tetragonal Li1 O5 V2 (#129) / r2SCAN+U / density 2.95 g/cc / ΔE vs. competing phases 63 meV/atom